## gas-phase reaction [InH2(OiPr)]2 → 2 InH2(OiPr)
a collision-limit estimate on PBE0-D3(BJ) results
remark: not checked against measurements
common logarithm of an upper bound on the high-pressure-limit rate constant in s⁻¹ at 200 °C: -2.0
common logarithm of an upper bound on the high-pressure-limit rate constant in s⁻¹ at 300 °C: 1.9
common logarithm of an upper bound on the high-pressure-limit rate constant in s⁻¹ at 400 °C: 4.7

## gas-phase reaction SnH3(OiPr) → SnH3 + OiPr
a collision-limit estimate on r2SCAN-D4//PBE0-D3(BJ) results
remark: not checked against measurements
common logarithm of an upper bound on the high-pressure-limit rate constant in s⁻¹ at 200 °C: -15.3
common logarithm of an upper bound on the high-pressure-limit rate constant in s⁻¹ at 300 °C: -9.4
common logarithm of an upper bound on the high-pressure-limit rate constant in s⁻¹ at 400 °C: -5.3

## gas-phase reaction Zr(MeCp)Br3 → Zr(MeCp)Br2 + Br
a collision-limit estimate on CCSD(T)//PBE0-D3(BJ) results
remark: not checked against measurements
common logarithm of an upper bound on the high-pressure-limit rate constant in s⁻¹ at 200 °C: -26.0
common logarithm of an upper bound on the high-pressure-limit rate constant in s⁻¹ at 300 °C: -18.5
common logarithm of an upper bound on the high-pressure-limit rate constant in s⁻¹ at 400 °C: -13.2

## the gas-phase reaction GaCpCl2 → GaCpCl + Cl
a collision-limit estimate on PBE0-D3(BJ) results
remark: not checked against measurements
common logarithm of an upper bound on the high-pressure-limit rate constant in s⁻¹ at 200 °C: -26.9
common logarithm of an upper bound on the high-pressure-limit rate constant in s⁻¹ at 300 °C: -19.2
common logarithm of an upper bound on the high-pressure-limit rate constant in s⁻¹ at 400 °C: -13.8

## gas-phase reaction Co(tfac)3 → Co(tfac)2 + tfac, tfac: trifluoroacetylacetonato
a collision-limit estimate on ωB97M-V//PBE0-D3(BJ) results
remark: not checked against measurements; the functionals disagree widely
common logarithm of an upper bound on the high-pressure-limit rate constant in s⁻¹ at 200 °C: 2.7
common logarithm of an upper bound on the high-pressure-limit rate constant in s⁻¹ at 300 °C: 6.3
common logarithm of an upper bound on the high-pressure-limit rate constant in s⁻¹ at 400 °C: 8.8

## the gas-phase reaction PdMe2(cod) → PdMe(cod) + Me, cod: 1,5-cyclooctadiene
a collision-limit estimate on ωB97M-V//PBE0-D3(BJ) results
remark: not checked against measurements
common logarithm of an upper bound on the high-pressure-limit rate constant in s⁻¹ at 200 °C: -6.6
common logarithm of an upper bound on the high-pressure-limit rate constant in s⁻¹ at 300 °C: -2.1
common logarithm of an upper bound on the high-pressure-limit rate constant in s⁻¹ at 400 °C: 1.0

## gas-phase reaction [AgCl]2 → 2 AgCl
a collision-limit estimate on ωB97M-V//PBE0-D3(BJ) results
remark: not checked against measurements
common logarithm of an upper bound on the high-pressure-limit rate constant in s⁻¹ at 200 °C: -3.1
common logarithm of an upper bound on the high-pressure-limit rate constant in s⁻¹ at 300 °C: 0.3
common logarithm of an upper bound on the high-pressure-limit rate constant in s⁻¹ at 400 °C: 2.7

## gas-phase reaction Zn(vinyl)Cl → ZnCl + vinyl
a collision-limit estimate on CCSD(T)//PBE0-D3(BJ) results
remark: not checked against measurements
common logarithm of an upper bound on the high-pressure-limit rate constant in s⁻¹ at 200 °C: -20.8
common logarithm of an upper bound on the high-pressure-limit rate constant in s⁻¹ at 300 °C: -14.0
common logarithm of an upper bound on the high-pressure-limit rate constant in s⁻¹ at 400 °C: -9.2

## gas-phase reaction PHCl2 → PCl2 + H
a collision-limit estimate on CCSD(T)//PBE0-D3(BJ) results
remark: not checked against measurements
common logarithm of an upper bound on the high-pressure-limit rate constant in s⁻¹ at 200 °C: -17.0
common logarithm of an upper bound on the high-pressure-limit rate constant in s⁻¹ at 300 °C: -11.1
common logarithm of an upper bound on the high-pressure-limit rate constant in s⁻¹ at 400 °C: -7.0

## the gas-phase reaction WF6(NH2Me) → WF6 + MeNH2
a collision-limit estimate on ωB97M(2)//PBE0-D3(BJ) results
remark: not checked against measurements; at the collision or kT/h limit
common logarithm of an upper bound on the high-pressure-limit rate constant in s⁻¹ at 400 °C: 13.1

## the gas-phase reaction MoCl3(OiPr)2 → MoCl2(OiPr)2 + Cl
a collision-limit estimate on PBE0-D3(BJ) results
remark: not checked against measurements
common logarithm of an upper bound on the high-pressure-limit rate constant in s⁻¹ at 200 °C: -13.0
common logarithm of an upper bound on the high-pressure-limit rate constant in s⁻¹ at 300 °C: -7.8
common logarithm of an upper bound on the high-pressure-limit rate constant in s⁻¹ at 400 °C: -4.1

## gas-phase reaction InMe2(NMe2) → InMe2 + NMe2
a collision-limit estimate on CCSD(T)//PBE0-D3(BJ) results
remark: not checked against measurements
common logarithm of an upper bound on the high-pressure-limit rate constant in s⁻¹ at 200 °C: -10.2
common logarithm of an upper bound on the high-pressure-limit rate constant in s⁻¹ at 300 °C: -5.0
common logarithm of an upper bound on the high-pressure-limit rate constant in s⁻¹ at 400 °C: -1.3

## gas-phase reaction Cu(acac)(NH3) → Cu(acac) + NH3, acac: acetylacetonato
a collision-limit estimate on CCSD(T)//PBE0-D3(BJ) results
remark: not checked against measurements
common logarithm of an upper bound on the high-pressure-limit rate constant in s⁻¹ at 200 °C: 3.6
common logarithm of an upper bound on the high-pressure-limit rate constant in s⁻¹ at 300 °C: 5.9
common logarithm of an upper bound on the high-pressure-limit rate constant in s⁻¹ at 400 °C: 7.5

## gas-phase reaction ZnHCl → ZnH + Cl
a collision-limit estimate on r2SCAN-D4//PBE0-D3(BJ) results
remark: not checked against measurements
common logarithm of an upper bound on the high-pressure-limit rate constant in s⁻¹ at 200 °C: -33.5
common logarithm of an upper bound on the high-pressure-limit rate constant in s⁻¹ at 300 °C: -24.8
common logarithm of an upper bound on the high-pressure-limit rate constant in s⁻¹ at 400 °C: -18.7

## gas-phase reaction GeF(OH)3 → Ge(OH)3 + F
a collision-limit estimate on PBE0-D3(BJ) results
remark: not checked against measurements
common logarithm of an upper bound on the high-pressure-limit rate constant in s⁻¹ at 200 °C: -40.1
common logarithm of an upper bound on the high-pressure-limit rate constant in s⁻¹ at 300 °C: -30.1
common logarithm of an upper bound on the high-pressure-limit rate constant in s⁻¹ at 400 °C: -23.1

## gas-phase reaction GeCl3(NC4H8) → GeCl3 + NC4H8, NC4H8: pyrrolidino
a collision-limit estimate on PBE0-D3(BJ) results
remark: not checked against measurements
common logarithm of an upper bound on the high-pressure-limit rate constant in s⁻¹ at 200 °C: -11.0
common logarithm of an upper bound on the high-pressure-limit rate constant in s⁻¹ at 300 °C: -5.5
common logarithm of an upper bound on the high-pressure-limit rate constant in s⁻¹ at 400 °C: -1.7

## the gas-phase reaction CuF → Cu + F
a collision-limit estimate on PBE0-D3(BJ) results
remark: not checked against measurements
common logarithm of an upper bound on the high-pressure-limit rate constant in s⁻¹ at 200 °C: -27.6
common logarithm of an upper bound on the high-pressure-limit rate constant in s⁻¹ at 300 °C: -20.1
common logarithm of an upper bound on the high-pressure-limit rate constant in s⁻¹ at 400 °C: -14.9

## gas-phase reaction [Ti(SH)4]2 → 2 Ti(SH)4
a collision-limit estimate on ωB97M-V//PBE0-D3(BJ) results
remark: not checked against measurements; at the collision or kT/h limit
common logarithm of an upper bound on the high-pressure-limit rate constant in s⁻¹ at 300 °C: 13.1

## gas-phase reaction [Al(iBu)3]2 → 2 Al(iBu)3
a collision-limit estimate on PBE0-D3(BJ) results
remark: not checked against measurements
common logarithm of an upper bound on the high-pressure-limit rate constant in s⁻¹ at 200 °C: 12.2

## the gas-phase reaction AlCl2(acac) → AlCl(acac) + Cl, acac: acetylacetonato
a collision-limit estimate on ωB97M(2)//PBE0-D3(BJ) results
remark: not checked against measurements
common logarithm of an upper bound on the high-pressure-limit rate constant in s⁻¹ at 200 °C: -40.5
common logarithm of an upper bound on the high-pressure-limit rate constant in s⁻¹ at 300 °C: -30.4
common logarithm of an upper bound on the high-pressure-limit rate constant in s⁻¹ at 400 °C: -23.3

## gas-phase reaction Hf(SiMe3)(NMe2)3 → Hf(NMe2)3 + SiMe3
a collision-limit estimate on ωB97M-V//PBE0-D3(BJ) results
remark: not checked against measurements
common logarithm of an upper bound on the high-pressure-limit rate constant in s⁻¹ at 200 °C: -12.6
common logarithm of an upper bound on the high-pressure-limit rate constant in s⁻¹ at 300 °C: -7.0
common logarithm of an upper bound on the high-pressure-limit rate constant in s⁻¹ at 400 °C: -3.0

## gas-phase reaction TiCl2(NMe2)2 → TiCl2(NMe2) + NMe2
a collision-limit estimate on r2SCAN-D4//PBE0-D3(BJ) results
remark: not checked against measurements
common logarithm of an upper bound on the high-pressure-limit rate constant in s⁻¹ at 200 °C: -14.9
common logarithm of an upper bound on the high-pressure-limit rate constant in s⁻¹ at 300 °C: -8.9
common logarithm of an upper bound on the high-pressure-limit rate constant in s⁻¹ at 400 °C: -4.8

## the gas-phase reaction RhCp(C2Me2)(CO) → RhCp(C2Me2) + CO, C2Me2: 2-butyne
a collision-limit estimate on PBE0-D3(BJ) results
remark: not checked against measurements
common logarithm of an upper bound on the high-pressure-limit rate constant in s⁻¹ at 200 °C: 3.0
common logarithm of an upper bound on the high-pressure-limit rate constant in s⁻¹ at 300 °C: 5.5
common logarithm of an upper bound on the high-pressure-limit rate constant in s⁻¹ at 400 °C: 7.3

## gas-phase reaction Cu(hfac)(vtms) → Cu(vtms) + hfac, hfac: hexafluoroacetylacetonato, vtms: vinyltrimethylsilane
a collision-limit estimate on r2SCAN-D4//PBE0-D3(BJ) results
remark: not checked against measurements
common logarithm of an upper bound on the high-pressure-limit rate constant in s⁻¹ at 200 °C: -34.2
common logarithm of an upper bound on the high-pressure-limit rate constant in s⁻¹ at 300 °C: -24.4
common logarithm of an upper bound on the high-pressure-limit rate constant in s⁻¹ at 400 °C: -17.6

## gas-phase reaction NbH5 → NbH4 + H
a collision-limit estimate on CCSD(T)//PBE0-D3(BJ) results
remark: not checked against measurements
common logarithm of an upper bound on the high-pressure-limit rate constant in s⁻¹ at 200 °C: -10.4
common logarithm of an upper bound on the high-pressure-limit rate constant in s⁻¹ at 300 °C: -5.8
common logarithm of an upper bound on the high-pressure-limit rate constant in s⁻¹ at 400 °C: -2.6

## gas-phase reaction WO2Et2 → WO2Et + Et
a collision-limit estimate on CCSD(T)//PBE0-D3(BJ) results
remark: not checked against measurements
common logarithm of an upper bound on the high-pressure-limit rate constant in s⁻¹ at 200 °C: -14.8
common logarithm of an upper bound on the high-pressure-limit rate constant in s⁻¹ at 300 °C: -8.8
common logarithm of an upper bound on the high-pressure-limit rate constant in s⁻¹ at 400 °C: -4.6

## gas-phase reaction AuMe3(CO) → AuMe3 + CO
a collision-limit estimate on CCSD(T)//PBE0-D3(BJ) results
remark: not checked against measurements
common logarithm of an upper bound on the high-pressure-limit rate constant in s⁻¹ at 200 °C: 8.4
common logarithm of an upper bound on the high-pressure-limit rate constant in s⁻¹ at 300 °C: 10.1
common logarithm of an upper bound on the high-pressure-limit rate constant in s⁻¹ at 400 °C: 11.2

## gas-phase reaction GeH3F → GeH2F + H
a collision-limit estimate on CCSD(T)//PBE0-D3(BJ) results
remark: not checked against measurements
common logarithm of an upper bound on the high-pressure-limit rate constant in s⁻¹ at 200 °C: -22.4
common logarithm of an upper bound on the high-pressure-limit rate constant in s⁻¹ at 300 °C: -15.5
common logarithm of an upper bound on the high-pressure-limit rate constant in s⁻¹ at 400 °C: -10.6

## gas-phase reaction SiMe3(OiPr) → SiMe3 + OiPr
a collision-limit estimate on ωB97M-V//PBE0-D3(BJ) results
remark: not checked against measurements
common logarithm of an upper bound on the high-pressure-limit rate constant in s⁻¹ at 200 °C: -35.8
common logarithm of an upper bound on the high-pressure-limit rate constant in s⁻¹ at 300 °C: -26.1
common logarithm of an upper bound on the high-pressure-limit rate constant in s⁻¹ at 400 °C: -19.3

## gas-phase reaction MoCl4(thf)2 → MoCl3(thf)2 + Cl, thf: tetrahydrofuran
a collision-limit estimate on ωB97M(2)//PBE0-D3(BJ) results
remark: not checked against measurements
common logarithm of an upper bound on the high-pressure-limit rate constant in s⁻¹ at 200 °C: -14.3
common logarithm of an upper bound on the high-pressure-limit rate constant in s⁻¹ at 300 °C: -8.7
common logarithm of an upper bound on the high-pressure-limit rate constant in s⁻¹ at 400 °C: -4.9

## gas-phase reaction Ti(OMe)4(NMe3) → Ti(OMe)4 + NMe3
a collision-limit estimate on CCSD(T)//PBE0-D3(BJ) results
remark: not checked against measurements
common logarithm of an upper bound on the high-pressure-limit rate constant in s⁻¹ at 200 °C: 11.1
common logarithm of an upper bound on the high-pressure-limit rate constant in s⁻¹ at 300 °C: 12.4

## gas-phase reaction GaMe2(dmae) → GaMe2 + dmae, dmae: 2-dimethylaminoethoxo
a collision-limit estimate on PBE0-D3(BJ) results
remark: not checked against measurements
common logarithm of an upper bound on the high-pressure-limit rate constant in s⁻¹ at 200 °C: -26.8
common logarithm of an upper bound on the high-pressure-limit rate constant in s⁻¹ at 300 °C: -18.6
common logarithm of an upper bound on the high-pressure-limit rate constant in s⁻¹ at 400 °C: -12.8